* Ca7Cd2Se3S6 (P-3m1): an optimally tuned hybrid (PBE-based) tuned short-range exact-exchange mixing parameter 26.6 %, spread of the Wannier function used for tuning 3.15 Å²
* ZnB4O7 (Cmcm): an optimally tuned hybrid (PBE-based) tuned short-range exact-exchange mixing parameter 34.4 %, spread of the Wannier function used for tuning 0.76 Å²
* triclinic K6PdPt(HSO3)2(SO3)2Cl4 (P1, No. 1): an optimally tuned hybrid (PBE-based) tuned short-range exact-exchange mixing parameter 31.5 %, spread of the Wannier function used for tuning 2.31 Å²
* cubic pyrochlore yttrium pyrogermanate: an optimally tuned hybrid (PBE-based) tuned short-range exact-exchange mixing parameter 26.3 %, spread of the Wannier function used for tuning 1.01 Å²
* orthorhombic ZnBeTe2 (Pna21, No. 33): an optimally tuned hybrid (PBE-based) tuned short-range exact-exchange mixing parameter 33.4 %, spread of the Wannier function used for tuning 3.47 Å²
* tetragonal Li4Cu2SbAsS8 (P-4, No. 81): an optimally tuned hybrid (PBE-based) tuned short-range exact-exchange mixing parameter 24.4 %, spread of the Wannier function used for tuning 0.82 Å²
* orthorhombic Ba2TaAs3 (Pnma, No. 62): an optimally tuned hybrid (PBE-based) tuned short-range exact-exchange mixing parameter 22.0 %, spread of the Wannier function used for tuning 3.99 Å²
* Ta9O21(AsO4) (I-4): an optimally tuned hybrid (PBE-based) tuned short-range exact-exchange mixing parameter 24.5 %, spread of the Wannier function used for tuning 1.18 Å²
* wurtzite AlAs (P63mc): an optimally tuned hybrid (PBE-based) tuned short-range exact-exchange mixing parameter 29.9 %, spread of the Wannier function used for tuning 3.09 Å²
* tetragonal Ba4Sb2O (I4mm, No. 107): an optimally tuned hybrid (PBE-based) tuned short-range exact-exchange mixing parameter 30.4 %, spread of the Wannier function used for tuning 4.71 Å²
* chalcopyrite zinc germanium nitride: an optimally tuned hybrid (PBE-based) tuned short-range exact-exchange mixing parameter 21.3 %, spread of the Wannier function used for tuning 1.50 Å²
* orthorhombic LiBiS2 (Cmme, No. 67): an optimally tuned hybrid (PBE-based) tuned short-range exact-exchange mixing parameter 25.8 %, spread of the Wannier function used for tuning 2.14 Å²